{"formula": "a-GaZnO (Ga:Zn = 2:1)", "case": "O vacancy (charge +1; the missing O was bonded to 2 Ga and 1 Zn; nearest metals Ga at 1.6 Å, Zn at 2.0 Å, Ga at 2.5 Å, Zn at 2.9 Å and Ga at 3.1 Å)", "xc": "LAK on r2SCAN geometries", "remark": "not checked against measurements; a learned potential made the glass; this form is never the stable one in HSE06", "standard deviation of the full EPR spectrum due to In, Ga and H hyperfine splittings [mT]": 103.4, "standard deviation of the complete electron paramagnetic resonance line shape from hyperfine coupling to all indium, gallium and hydrogen nuclei but the single largest contributor [mT]": 3.9, "effective fraction of the ~170-atom cell over which the spin is delocalised (participation ratio)": 0.031}
{"formula": "a-InZnO (In:Zn = 1:3)", "case": "O vacancy (charge +1; the missing O was bonded to 2 In and 2 Zn; nearest metals In at 2.0 Å, Zn at 2.4 Å, In at 2.5 Å, Zn at 2.7 Å and Zn at 2.8 Å)", "xc": "LAK on r2SCAN geometries", "remark": "not checked against measurements; a learned potential made the glass; it may ionize in a larger cell; this form is never the stable one in HSE06", "standard deviation of the full EPR spectrum due to In, Ga and H hyperfine splittings [mT]": 205.2, "standard deviation of the complete electron paramagnetic resonance line shape from hyperfine coupling to all indium, gallium and hydrogen nuclei but the single largest contributor [mT]": 21.2, "effective fraction of the ~150-atom cell over which the spin is delocalised (participation ratio)": 0.079}